Calculated properties

Crystal & Space group & Theory & Result \\
\hline
Cs$_{2}$VTe$_{3}$ & No. 63 & r2SCAN+rVV10 & absolute value of eQV_zz/h at the vanadium nucleus 9.62 MHz; highest ν$_{NQR}$(V) 2.06 MHz \\
Mg$_{4}$Zn$_{3}$ & No. 148 & r2SCAN & ε$_{2}$ at 0.5 eV excluding the intraband (Drude) term 137; ε$_{2}$ at 0.75 eV excluding the intraband (Drude) term 109; ε$_{2}$ at 1 eV excluding the intraband (Drude) term 75; ε$_{2}$ at 1.25 eV excluding the intraband (Drude) term 34; ε$_{2}$ at 1.5 eV excluding the intraband (Drude) term 19; ε$_{2}$ at 2 eV excluding the intraband (Drude) term 18 \\
Fe$_{2}$PtO$_{6}$ & No. 58 & r2SCAN+U & shear modulus G 67.0 GPa; modulus of elasticity in tension 169 GPa; Poisson ratio (ν) 0.26; crystallographic density D$_{x}$ 6.89 g cm⁻³; bulk modulus (K) 107 GPa; elastic anisotropy (universal index) 0.90 \\
C$_{15}$H$_{14}$O$_{2}$ & No. 2 & r2SCAN+rVV10 & electron density-of-states effective mass 4.4 m_e; N$_{C}$ (300 K) 2.3e+20 per cm³; E$_{CB2}$ − E$_{CB1}$ 0.20 eV; valence-band hole effective mass 7.1 m_e; hole density-of-states effective mass 8.0 m_e; effective density of states at the valence band edge at 300 K 5.6e+20 per cm³ \\
SrPdGeN & No. 129 & r2SCAN & CIE 1976 lightness 63; CIE 1976 a* coordinate 2; b* 0.00; chroma C* 2 \\
SrCaAg & No. 62 & r2SCAN & electronic density of states at the Fermi level N(E$_{F}$) 0.73 per eV per atom \\
Sr3Ga2N4 & Pnna & r2SCAN + SOC & valence-band spin splitting 0.00 meV; valence-band spin-splitting coefficient α 0.00 eV Å; conduction-electron spin splitting 0.00 meV; CB spin-splitting coefficient α 0.00 eV Å \\
AlS & Imm2 & r2SCAN & energy separation between the two highest valence bands 1.23 eV \\
KSrPuO$_{4}$ & No. 8 & r2SCAN & magnetization M 0.00 μ_B/atom \\
TiGa$_{3}$ & No. 139 & r2SCAN & Ti 3d partial density of states at the Fermi level per eV per Ti atom 0.72; Ga 4s partial density of states at the Fermi level per eV per Ga atom 0.019; Ga 4p partial density of states at the Fermi level per eV per Ga atom 0.087 \\
Zr$_{6}$PdAl$_{2}$ & No. 189 & r2SCAN & ratio of absorption cross-section to particle volume for a small sphere suspended in water at wavelengths of 400 to 700 nm 14 μm²/μm³; ratio of absorption cross-section to particle volume for a small sphere suspended in water at wavelengths of 700 to 1350 nm 5.1 μm²/μm³ \\
Sr2CoSbO6 & C2/m & r2SCAN+U & VB1–VB2 splitting in the spin channel of the VBM 0.02 eV \\